Calculated properties

## silver orthoborate (R3̄c), electron transport
r2SCAN + SOC results
absolute Seebeck coefficient S(T = 900 K) at doping level N = 1e+18 cm⁻³: -561 μV/K
absolute Seebeck coefficient S(T = 900 K) at doping level N = 1e+19 cm⁻³: -373 μV/K
absolute Seebeck coefficient S(T = 900 K) at doping level N = 1e+20 cm⁻³: -186 μV/K

## Cu₂CdSnTe₃Se (Cm), electron transport
r2SCAN + SOC results
remark: The undoped crystal's own electrons and holes change the coefficient by 10 μV/K or more up to 10¹⁹ per cm³ at 300 K, up to 10¹⁹ at 600 K and up to 10²⁰ at 900 K, and the second set's often at heavier doping and lower temperature too. Those values hang on the gap, and on giving electrons and holes the same relaxation time. r2SCAN usually makes a gap too narrow. HSE06 gives these bands a gap of 0.51 eV
absolute Seebeck coefficient S(T = 900 K) at doping level N = 1e+18 cm⁻³: -49 μV/K
absolute Seebeck coefficient S(T = 900 K) at doping level N = 1e+19 cm⁻³: -70 μV/K
absolute Seebeck coefficient S(T = 900 K) at doping level N = 1e+20 cm⁻³: -125 μV/K

## K₂Al₂O₃F₂ (C2/m), free holes
HSE06 + SOC results
absolute Seebeck coefficient S(T = 900 K) at doping level N = 1e+18 cm⁻³: 764 μV/K
absolute Seebeck coefficient S(T = 900 K) at doping level N = 1e+19 cm⁻³: 566 μV/K
absolute Seebeck coefficient S(T = 900 K) at doping level N = 1e+20 cm⁻³: 368 μV/K
absolute Seebeck coefficient S(T = 900 K) at doping level N = 1e+21 cm⁻³: 170 μV/K

## CsHS₂O₆F₂ (C2/c), free holes
HSE06 + SOC results
remark: The holes are so heavy that they may hop rather than move in bands, which the calculation assumes
absolute Seebeck coefficient S(T = 900 K) at doping level N = 1e+18 cm⁻³: 789 μV/K
absolute Seebeck coefficient S(T = 900 K) at doping level N = 1e+19 cm⁻³: 591 μV/K
absolute Seebeck coefficient S(T = 900 K) at doping level N = 1e+20 cm⁻³: 392 μV/K
absolute Seebeck coefficient S(T = 900 K) at doping level N = 1e+21 cm⁻³: 187 μV/K

## LaGaO3 (Imma), holes
HSE06 + SOC results
absolute Seebeck coefficient S(T = 900 K) at doping level N = 1e+18 cm⁻³: 870 μV/K
absolute Seebeck coefficient S(T = 900 K) at doping level N = 1e+19 cm⁻³: 671 μV/K
absolute Seebeck coefficient S(T = 900 K) at doping level N = 1e+20 cm⁻³: 473 μV/K
absolute Seebeck coefficient S(T = 900 K) at doping level N = 1e+21 cm⁻³: 276 μV/K

## Hf2TiPd4As4 (Pm), holes
HSE06 + SOC results
absolute Seebeck coefficient S(T = 900 K) at doping level N = 1e+18 cm⁻³: 14 μV/K
absolute Seebeck coefficient S(T = 900 K) at doping level N = 1e+19 cm⁻³: 15 μV/K
absolute Seebeck coefficient S(T = 900 K) at doping level N = 1e+20 cm⁻³: 25 μV/K
absolute Seebeck coefficient S(T = 900 K) at doping level N = 1e+21 cm⁻³: 60 μV/K

## NaLiSe (Pnma), electrons
r2SCAN + SOC results
absolute Seebeck coefficient S(T = 900 K) at doping level N = 1e+18 cm⁻³: -466 μV/K
absolute Seebeck coefficient S(T = 900 K) at doping level N = 1e+19 cm⁻³: -272 μV/K
absolute Seebeck coefficient S(T = 900 K) at doping level N = 1e+20 cm⁻³: -107 μV/K

## SrGaAsO (P6₃mc), free holes
r2SCAN + SOC results
absolute Seebeck coefficient S(T = 900 K) at doping level N = 1e+18 cm⁻³: 620 μV/K
absolute Seebeck coefficient S(T = 900 K) at doping level N = 1e+19 cm⁻³: 424 μV/K
absolute Seebeck coefficient S(T = 900 K) at doping level N = 1e+20 cm⁻³: 245 μV/K
absolute Seebeck coefficient S(T = 900 K) at doping level N = 1e+21 cm⁻³: 102 μV/K

## MgTi2O5 (C2/c), electrons
r2SCAN + SOC results
absolute Seebeck coefficient S(T = 900 K) at doping level N = 1e+18 cm⁻³: -831 μV/K
absolute Seebeck coefficient S(T = 900 K) at doping level N = 1e+19 cm⁻³: -632 μV/K
absolute Seebeck coefficient S(T = 900 K) at doping level N = 1e+20 cm⁻³: -434 μV/K
absolute Seebeck coefficient S(T = 900 K) at doping level N = 1e+21 cm⁻³: -238 μV/K

## Cd₂Zn₂TeSe₃ (C2), electron transport
HSE06 + SOC results
absolute Seebeck coefficient S(T = 900 K) at doping level N = 1e+18 cm⁻³: -372 μV/K
absolute Seebeck coefficient S(T = 900 K) at doping level N = 1e+19 cm⁻³: -187 μV/K
absolute Seebeck coefficient S(T = 900 K) at doping level N = 1e+20 cm⁻³: -64 μV/K

## KSrNb₂O₆F (Immm), electron transport
r2SCAN + SOC results
absolute Seebeck coefficient S(T = 900 K) at doping level N = 1e+18 cm⁻³: -636 μV/K
absolute Seebeck coefficient S(T = 900 K) at doping level N = 1e+19 cm⁻³: -437 μV/K
absolute Seebeck coefficient S(T = 900 K) at doping level N = 1e+20 cm⁻³: -240 μV/K
absolute Seebeck coefficient S(T = 900 K) at doping level N = 1e+21 cm⁻³: -63 μV/K

## LaB3O6 (C2/c), holes
r2SCAN + SOC results
absolute Seebeck coefficient S(T = 900 K) at doping level N = 1e+18 cm⁻³: 810 μV/K
absolute Seebeck coefficient S(T = 900 K) at doping level N = 1e+19 cm⁻³: 611 μV/K
absolute Seebeck coefficient S(T = 900 K) at doping level N = 1e+20 cm⁻³: 412 μV/K
absolute Seebeck coefficient S(T = 900 K) at doping level N = 1e+21 cm⁻³: 212 μV/K